Task: estimate the r2SCAN result for RuHfSi in F-43m, No. 216.
Answer: electronic DOS in a window of about ±0.2 eV centered on the Fermi energy 1.183 states/eV per atom and mean Fermi velocity ⟨vF⟩ 3.303 10⁵ m/s

Task: estimate the r2SCAN result for half-Heusler BiCoZr (+1.5% biaxial strain parallel to (110)).
Answer: calculated E_gap 1.05 eV

Q: What does SCAN give for Ag2InTaO5 in P4mm (at 15 GPa)?
A: The electronic DOS in a window of about ±0.2 eV centered on the Fermi energy is 0.028 states/eV per atom.

Q: What does PBE0@PBE give for AlGa2In3N6 in P3m1, No. 156?
A: The calculated minimum direct band gap is 1.960 eV.

Q: What does MACE-MPA-0+D3(BJ) (machine-learned potential) give for Sn2LaKO6 in P4/mmm, No. 123?
A: The lowest ω_opt(Γ) (< 0 if imaginary) is 62.55 1/cm.

Q: What does LDA give for Ga4ZnCdO8 in F-43m, No. 216?
A: The me* is 0.21 m0.

Task: estimate the PBEsol result for Pb2AsTaO6 in Amm2.
Answer: calculated minimum direct band gap 1.393 eV

Q: What does HSEsol give for Al2ScInO6 in Cm, No. 8?
A: The calculated minimum direct band gap is 4.366 eV.

Task: estimate the r2SCAN result for NiMgKO6I in P312, No. 149 (+1.2% biaxial strain parallel to (0001)) (remark: doubtful).
Answer: hole effective mass (harmonic mean over directions) 3.770 m0

Q: What does PBEsol give for In2GeSiO7 in Cm, No. 8 (-2% uniaxial strain parallel to [010])?
A: The volume per atom is 12.4 Å³ per atom.

Task: estimate the LDA result for CuAu-ordered GaAlAs2 in P-4m2 (-1% uniaxial strain along [001]).
Answer: lowest ω_opt(Γ) (< 0 if imaginary) 84.09 1/cm

Q: What does MS2 give for Dy2O2Te (dysprosium oxytelluride) in I4/mmm, No. 139?
A: The magnetic moment per atom is 1.96 Bohr magnetons per atom.